Calculated properties

Sc2RhZn3 (R-3m)
functional: DFT (r2SCAN)
intrinsic resistivity at 300 K: 39 uOhm cm

HfTiCu4Al2 (P-6m2)
functional: DFT (r2SCAN)
intrinsic resistivity at 300 K: 28 uOhm cm